Simulation summary

We ran r²SCAN-D4//ωB97X-D3(BJ) on gaseous C6H5I (name: iodobenzene) (remark: this method's mean absolute error is over its lab check's limit) and found that its vertical ionisation energy (VIE) is 8.48 eV.

When gaseous WF2Cl4 (name: tetrachlorodifluorotungsten) is calculated with r²SCAN-D4//ωB97X-D3(BJ) (remark: not checked against measurements), the vertical ionisation energy (VIE) is 10.79 eV, the ionization energy (adiabatic) is 10.32 eV, the vertical electron affinity is 3.55 eV, the adiabatic electron affinity is 3.81 eV and the first VDE of the corresponding monoanion is 3.94 eV.

When gaseous CCl4 (name: carbon tetrachloride) is calculated with r²SCAN-D4//ωB97X-D3(BJ) (remark: this method's mean absolute error is over its lab check's limit), the vertical ionisation energy (VIE) is 10.78 eV.

When gaseous AlMe2(O2CH) (name: (formato)dimethylaluminium) is calculated with CCSD(T)//ωB97X-D3(BJ) (remark: not checked against measurements), the vertical ionisation energy (VIE) is 10.09 eV and the ionization energy (adiabatic) is 9.17 eV.